formula & symmetry & case & method & remark & result & experiment \\
\hline
iridium germanide (IrGe) & Pnma & pressurized to 6 GPa & DFT (LDA) & - & density of states within about 0.2 eV of the Fermi energy 0.525 states/eV per atom & - \\
molybdenum zirconium titanium oxide (MoZrTi$_{2}$O$_{8}$) & P422 & - & rMS-RPBEl & - & maximum local spin moment 1.650 Bohr magnetons & - \\
C$_{6}$H$_{12}$N$_{2}$PdS$_{4}$ & P-1 & (100) in-plane biaxial strain of -3% & r2SCAN+rVV10 & doubtful & electron effective mass 7.10 m₀ & - \\
Zr$_{2}$AgAuIn$_{4}$ intermetallic & Amm2 & - & MACE-MPA-0 (machine-learned potential) & without LO-TO splitting & ω$_{max}$(Γ) 175 cm⁻¹ & - \\
sodium copper cadmium sulfide (NaCuCdS$_{2}$) & P3m1 & pressurized to 3 GPa & DFT-HSE06 & doubtful & hole conductivity effective mass (directional harmonic mean) 0.419 m₀ & - \\
yttrium cobalt carbide (Y$_{3}$CoC$_{4}$) & C2/m & - & r2SCAN+rVV10 & - & density of states within about 0.2 eV of the Fermi energy 0.254 states/eV per atom & - \\
cesium lithium titanium chloride (Cs$_{2}$LiTiCl$_{6}$) & P-3m1 & - & DFT-r2SCAN & - & heat of formation -2.19 eV per atom & - \\
Tl2GaAl2N5 & I-4m2 & - & mBJ & - & hole conductivity effective mass (directional harmonic mean) 0.310 m₀ & - \\
cesium scandium silver hydride (Cs$_{2}$ScAgH$_{6}$) & Fm-3m & - & r2SCAN+rVV10 & doubtful & hole conductivity effective mass (directional harmonic mean) 1.172 m₀ & - \\
CoCu2 & P-3m1 & +1.5% biaxial strain in the (0001) plane & DFT-PBEsol & - & density of states within about 0.2 eV of the Fermi energy 0.801 states/eV per atom; ⟨v$_{F}$⟩ 3.844 10⁵ m/s; spin polarization ratio near the Fermi energy -56.78 %; maximum local spin moment 1.525 Bohr magnetons; E$_{MCA}$ (positive: easy axis, negative: easy plane) 0.025 meV atom⁻¹; magnetocrystalline anisotropy constant K (K > 0 for an easy axis) 0.358 MJ/m³ & - \\
α-quartz GeO2 & P3121 & -2% uniaxial strain along [0001] & MGGAC & - & calculated energy band gap 4.75 eV & unstrained GeO2 (hexagonal, quartz type, P3121): band gap 6.6 eV \\
potassium aluminum selenide (KAlSe$_{2}$) & I-42d & pressurized to 2 GPa & evGW@r2SCAN & - & calculated energy band gap 4.92 eV & - \\